scotlandite (lead sulfite), uniaxially strained by +2% along [001], zero transverse strain by PET-OMat-S (machine-learned potential) → strain energy 1.197 meV/atom, uniaxial stress (tension positive) 1.229 GPa
HfZrTi$_2$O$_8$ (Pm), biaxially strained by -1% in the (001) plane by MACE-MPA-0+D3(BJ) (machine-learned potential) → strain energy 2.030 meV/atom, direction-averaged in-plane stress σ$_{ip}$ (positive for tension) -2.766 GPa
SnZnSi$_2$O$_6$ (C2/c), (100) in-plane biaxial strain of +2.25%, no out-of-plane cell relaxation by DFT (PBEsol) → strain energy 5.774 meV/atom, direction-averaged in-plane stress σ$_{ip}$ (positive for tension) 3.278 GPa
CaLaPd$_4$Ge$_4$ (C2/m), +1.5% strain applied along the [010] axis by PET-OMat-S (machine-learned potential) → strain energy 1.075 meV/atom, uniaxial stress (tension positive) 1.181 GPa